Q: What does PBEsol ΔSCF on r2SCAN+rVV10 geometries give for an N atom (bonded to 3 H, and to Hf of the surface; donating an H bond to O) of intact adsorbed NH3 on hydroxylated monoclinic HfO2(001) surface (7.6 bridging OH/nm²) (surface concentration Γ = 0.95 nm⁻²) (remark: not checked against measurements)?
A: The core-level N 1s binding-energy shift (relative to N bonded to 3 H in gaseous NH3) is -0.36 eV.

Q: What does r2SCAN ΔSCF give for a vacancy of N next to interstitial H in BN (F-43m) (charge +2, atom: N with 4 B at 1.48 to 1.62 Å, 2.5 Å from the defect) (remark: such values missed their lab check; the H fills the vacancy)?
A: The core-level N 1s binding-energy shift (relative to the perfect crystal) is 1.59 eV, the initial-state part of the N 1s shift (relative to the perfect crystal) is 1.66 eV and the final-state (screening) part of the N 1s shift (relative to the perfect crystal) is -0.07 eV.

Q: What does PBEsol ΔSCF on r2SCAN geometries give for a defect pair of zinc substituting for aluminum and yttrium substituting for aluminum in 2H-aluminum nitride (charge -1, atom: N with 2 Al at 1.82 Å, 1 Zn at 2.01 Å and 1 Y at 2.15 Å, 2.0 Å from the defect) (remark: such values missed their lab check)?
A: The core-level N 1s binding-energy shift (relative to the perfect crystal) is -1.33 eV.

Q: What does RPBE ΔSCF on r2SCAN+rVV10 geometries give for an N atom (bonded to 2 H and N, and to Cu of the surface) of intact adsorbed tBuNHNH2 on clean Cu(111) surface (surface concentration Γ = 1.14 nm⁻²) (remark: not checked against measurements)?
A: The core-level N 1s binding-energy shift (relative to N bonded to 2 H and N in gaseous tBuNHNH2, after adding the adsorbate-free surface's work function) is 0.05 eV.

Q: What does HSE06 ΔSCF on r2SCAN geometries give for a defect pair of nitrogen substituting for oxygen and nitrogen substituting for oxygen in hexagonal germanium dioxide (charge 0, atom: N with 1 N at 1.50 Å and 2 Ge at 1.85 to 1.86 Å, part of the defect) (remark: such values missed their lab check)?
A: The core-level N 1s binding-energy shift (relative to N on O's site at charge -1) is 3.70 eV.

Q: What does PBEsol ΔSCF on r2SCAN+rVV10 geometries give for an N atom (in C12H31GaN3; bonded to 2 C and Ga) of reacted Ga(NEt2)3 (turned into C12H31GaN3 (with H from the slab, on O)) on α-cristobalite SiO2(101) surface with 4.9 single silanol groups per nm² (surface concentration Γ = 0.61 nm⁻²) (remark: not checked against measurements; other products may be lower)?
A: The core-level N 1s binding-energy shift (relative to N bonded to 2 C and Ga in gaseous Ga(NEt2)3) is -0.06 eV.

Task: estimate the r2SCAN ΔSCF on HSE06 geometries result for an N atom (bonded to 3 Si at 1.66 to 1.73 Å; 2.3 Å from the defect's centre; 3.9 Å into the amorphous Si3N4 from the interface at the N face (000-1) of GaN) at an N vacancy (charge -1; 4.0 Å into the amorphous Si3N4 from the interface at the N face (000-1) of GaN) in a stack of Si3N4/GaN (polar faces) (remark: atoms' shifts narrowly missed their lab check; one small model of the interface; a bond of the stack has broken; includes this model's interface dipole).
Answer: core-level N 1s binding-energy shift (relative to the mean line inside the GaN without the defect) -0.73 eV

Task: estimate the PBEsol ΔSCF on r2SCAN+rVV10 geometries result for an N atom (bonded to 2 C and Zr) of intact adsorbed Zr(NEtMe)4 on clean, distorted cubic TaN(100) surface (surface concentration Γ = 0.65 nm⁻²) (remark: not checked against measurements; the thin slab distorts; the surface is metastable, as it has a lower form; the slab is probably too thin, so it may be 0.4 eV off; the hole is probably overscreened in this small cell; a charge-transfer final state, so the main line may lie higher).
Answer: core-level N 1s binding-energy shift (relative to N bonded to 2 C and Zr in gaseous Zr(NEtMe)4, after adding the adsorbate-free surface's work function) -0.55 eV

Q: What does HSE06 ΔSCF give for an N atom (bonded to 4 Ga at 1.93 to 1.97 Å; 3.2 Å from the defect's centre; 6.2 Å into the GaN from the interface at the N face (000-1) of GaN) at an N vacancy (charge +1; 6.2 Å into the GaN from the interface at the N face (000-1) of GaN) in a stack of Al0.25Ga0.75N/GaN(0001) with the Al0.25Ga0.75N coherently strained to the substrate (remark: atoms' shifts narrowly missed their lab check; one small model of the interface; the alloy is an ordered stand-in)?
A: The core-level N 1s binding-energy shift (relative to the same atom without the defect) is 0.41 eV.

Task: estimate the r2SCAN ΔSCF on r2SCAN+rVV10 geometries result for an N atom (in C6H8N, which has no bond to the surface; bonded to 3 H and C; donating 3 H bonds to O) of reacted aniline (turned into C6H8N (with H from the slab, with no bond to the surface)) on OH-terminated α-Al2O3(0001) with terminal and bridging OH densities of 5.1 and 5.1 nm⁻², respectively (surface concentration Γ = 0.73 nm⁻²) (remark: not checked against measurements; other products may be lower).
Answer: core-level N 1s binding-energy shift (relative to N bonded to 2 H and C in gaseous aniline) 1.57 eV, initial-state part of the N 1s shift (relative to N bonded to 2 H and C in gaseous aniline) 2.53 eV and final-state (screening) part of the N 1s shift (relative to N bonded to 2 H and C in gaseous aniline) -0.96 eV

Q: What does PBEsol ΔSCF on r2SCAN geometries give for a defect pair of phosphorus substituting for silicon and nitrogen substituting for oxygen in zircon-type ZrSiO4 (charge -2, atom: N with 1 P at 1.57 Å and 2 Zr at 2.12 to 2.16 Å, part of the defect) (remark: such values missed their lab check)?
A: The core-level N 1s binding-energy shift (relative to N on O's site at charge -1) is 0.20 eV.

Task: estimate the HSE06 ΔSCF result for an N atom (bonded to 1 H at 1.02 Å and 2 Si at 1.75 Å; 4.6 Å from the defect's centre; 4.6 Å into the amorphous Si2N2O from the other interface) at an O vacancy (charge 0; 2.8 Å into the amorphous Si2N2O from the interface) in a stack of Si(001)–Si2N2O interface (remark: atoms' shifts narrowly missed their lab check; one small model of the interface).
Answer: core-level N 1s binding-energy shift (relative to the mean line inside the amorphous Si2N2O without the defect) 0.58 eV

Task: estimate the RPBE ΔSCF on r2SCAN+rVV10 geometries result for an N atom (bonded to 2 C and Hf, and to Ru of the surface; one of 3 alike) of intact adsorbed Hf(NEt2)4 on clean Ru(0001) surface (surface concentration Γ = 0.63 nm⁻²) (remark: not checked against measurements).
Answer: core-level N 1s binding-energy shift (relative to N bonded to 2 C and Hf in gaseous Hf(NEt2)4, after adding the adsorbate-free surface's work function) 0.92 eV

Task: estimate the PBEsol ΔSCF on r2SCAN geometries result for C on Si's site next to N on C's site in 4H-SiC (P63mc) (4H polytype, charge -1, on the Si site with 4 C at 1.88 to 1.89 Å and the C site with 4 Si at 1.88 to 1.90 Å, atom: N with 3 Si at 1.77 Å, part of the defect) (remark: such values missed their lab check).
Answer: core-level N 1s binding-energy shift (relative to N on C's site at charge +1) -2.25 eV

Q: What does r2SCAN ΔSCF on r2SCAN+rVV10 geometries give for an N atom (bonded to 3 C and Al) of intact adsorbed AlH3(NMe3) on Ir(111) with a quarter monolayer of O adsorbed at fcc hollows in a (2×2) pattern (surface concentration Γ = 0.98 nm⁻²) (remark: not checked against measurements; at best metastable, as a reacted form is lower)?
A: The core-level N 1s binding-energy shift (relative to N bonded to 3 C and Al in gaseous AlH3(NMe3), after adding the adsorbate-free surface's work function) is -1.52 eV, the initial-state part of the N 1s shift (relative to N bonded to 3 C and Al in gaseous AlH3(NMe3), after adding the adsorbate-free surface's work function) is 0.28 eV and the final-state (screening) part of the N 1s shift (relative to N bonded to 3 C and Al in gaseous AlH3(NMe3), after adding the adsorbate-free surface's work function) is -1.80 eV.

Task: estimate the PBEsol ΔSCF on r2SCAN+rVV10 geometries result for an N atom (in C10H29N5Ta; bonded to 2 C and Ta, and to Si of the surface; N-C 1.50 to 1.51 Å, N-Ta 2.25 Å, N-surface Si 1.84 Å) of reacted Ta(NMe2)5 (split into C8H23N4Ta (on N and Si), H (on N) and C2H6N (on Si)) on bare β-Si3N4(0001) (coverage 0.67 per nm²) (remark: not checked against measurements; the surface is metastable, as it has a lower form; other products may be lower).
Answer: core-level N 1s binding-energy shift (relative to N bonded to 2 C and Ta in gaseous Ta(NMe2)5, a mean over 5 such atoms) 2.20 eV